Calculated properties

Within HISS, Ba on Hf's site next to Ta on Hf's site in monoclinic HfO2 (P21/c) (net spin 1 μB at charge 0 and 0 μB at charge -1, in a metastable form at charge -1) (remark: one charge is never the lowest (negative U); this method missed its lab check) is found to have a transition level above valence band (0/-1) of 1.86 eV and a transition level below conduction band (0/-1) of 4.71 eV.